InTa(PO4)2(SO4) (Cc), Ta on In's site, in the growth that favours it most by r2SCAN with HSE06 band edges (remark: further charges may be stable) -> formation energy with Fermi level at valence band top (charge +2) -5.44 eV
Y3Au3Sb4 (#220), yttrium vacancy defect (VY), in the growth that favours it most by r2SCAN with HSE06 band edges (remark: further charges may be stable) -> formation energy with Fermi level at valence band top (charge 0) 1.72 eV, formation energy with Fermi level at valence band top (charge -1) 1.86 eV, formation energy with Fermi level at valence band top (charge -2) 2.63 eV, formation energy with Fermi level at valence band top (charge -3) 2.93 eV